Within one-shot HSE06 on r2SCAN+rVV10 orbitals and geometries, a freestanding HfO₂ membrane with (001) faces and 6 cation layers, derived from the antipolar orthorhombic Pbca polymorph (indexed on a 10.0 × 5.2 × 5.0 Å cell, bare, doped with 2 Y for Hf and 1 O vacancy per 52 Å² cell, dopants in the outermost cation layer) (remark: the same calculation in r2SCAN+rVV10 missed its lab check; includes a rearrangement of a face with the dopants in the middle) is found to have an Y seg. energy vs. mid-slab position (favourable when negative) of -0.557 eV per Y. Within one-shot HSE06 on r2SCAN+rVV10 orbitals and geometries, a free-standing (0001) film of 6 cation layers cut from hexagonal (P-3m1) La2O3 (indexed on a 3.9 × 3.9 × 6.1 Å cell, 2×2 cell, bare, doped with 1 Y for La per 53 Å² cell, dopants in the second cation layer) (remark: the same calculation in r2SCAN+rVV10 missed its lab check) is found to have an Y seg. energy vs. mid-slab position (favourable when negative) of -0.135 eV per Y. Within PBEsol on r2SCAN+rVV10 geometries, an unsupported 6-cation-layer Hf₀.₅Zr₀.₅O₂ (1̄11) slab cleaved from the monoclinic P21/c phase (Hf and Zr in alternate planes, with 2 H2O taken up on each face, doped with 2 Y for Hf and 1 O vacancy per 44 Å² cell, dopants in the outermost cation layer at the face with the higher vacuum level before doping) (remark: the same calculation in r2SCAN+rVV10 missed its lab check) is found to have an Y seg. energy vs. mid-slab position (favourable when negative) of -0.815 eV per Y. a free-standing (-111) film of 6 cation layers cut from monoclinic (P21/c) ZrO2 (2×1 cell, bare, doped with 2 Y for Zr and 1 O vacancy per 89 Å² cell, dopants in the second cation layer) was studied in LDA on r2SCAN+rVV10 geometries (remark: the same calculation in r2SCAN+rVV10 missed its lab check; includes a move of the O vacancy to the surface), where its Y seg. energy vs. mid-slab position (favourable when negative) equals -0.340 eV per Y.